crystal & system & method & nearest-neighbor distance averaged over all atoms [Å] & slab thickness between the outermost nuclei [Å] & smallest interatomic separation [Å] \\
\hline
baddeleyite-type NbNO & (010) surface plane, 7.5 Å film & DFT (PBEsol) & 1.950 & 6.477 & 1.875 \\